Simulation summary

With rev-vdW-DF2, we obtain for CH3CH(CH3)OH adsorbed on Ru(0001) precovered with 2.5 acac per nm² (1.59 nm² cell, acac: acetylacetonate) a nearest-neighbour O_ads–Ru_surf distance of 2.19 Å, a r(C–C) within the adsorbate of 1.52 Å and a C–O bond distance in the adsorbate of 1.45 Å.